First-principles data

Compound & Symmetry & Method & Static dielectric constant \\
\hline
AlMg2SbO6 & R3 & DFT-PBEsol & 11 \\